## hexagonal WS2 (space group P6_3/mmc), 2H polytype, in tension along [2-1-10], other stresses relaxed
r2SCAN+rVV10 results
remark: the structure may change to another form before the highest stress
minimum eigenvalue of the acoustic tensor at 17.8% tensile strain: 5.9 GPa